DFT results

crystal & symmetry & system & functional & remark & principal ²⁹Si hyperfine value (smallest in size) [MHz] & principal ²⁹Si hyperfine value (middle in size) [MHz] & principal ²⁹Si hyperfine value (largest in size) [MHz] \\
\hline
diamond cubic Si & Fd-3m & W on Si's site, charge 0, spin 1, about Td symmetry, nucleus: Si with 3 Si at 2.36 Å and 1 W at 2.45 Å, 2.45 Å from the atom with the most spin, mean of 4 alike & HSE & the isotropic part lacks core polarization & 32.7 & 32.7 & 36.5 \\
beta-silicon carbide & - & B incorporated on the C sublattice, 3C polytype, charge 0, spin 1/2, about C1 symmetry, nucleus: Si with 3 C at 1.88 to 1.91 Å and 1 B at 1.93 Å, 1.93 Å from the atom with the most spin & HSE & the isotropic part lacks core polarization & 6.09 & 14.9 & 16.3 \\